Formula & Space group & Theory & Remark & Energy of mixing from NaSn3 and NaBi3 in the Pm-3m structure [meV/atom] \\
\hline
NaSnBi₂ & P4/mmm & DFT (PBEsol) & doubtful: the cell and its end members may not have kept one structure & -7.667 \\